Calculated properties

Compound; Space group; Method; E_form [eV/atom]
H4POCl; Cm; r²SCAN+D4; -0.58